Computed values

r²SCAN gives Mn2MgSr2As2O2 (No. 139) a lattice mismatch strain on Fe(001) (best symmetry-preserving match) of 1.2 %, a minimum matching area on Fe(001) within 2% lattice mismatch of 16 Å², an ε_misfit for the best simple lattice match to Fe(001) without symmetry breaking of 1.2 % and a misfit strain for the best simple lattice match to Fe(001) of 1.2 %.